DFT results

r2SCAN+rVV10 predicts that an O vacancy with 2 La in place of 2 Hf beside it near the interface of amorphous HfO2 on monolayer WS2 (1.1 Å into the amorphous HfO2 from interface 1) (remark: one site in one model; one charge is only metastable; a nearby site is lower; a lower state of another sort isn't counted; involves a charge at which the stack's own anions bond to each other; the same calculation in HSE06 missed its lab check) has an ε(+2/0) − E_VBM (monolayer WS2) of -0.26 eV.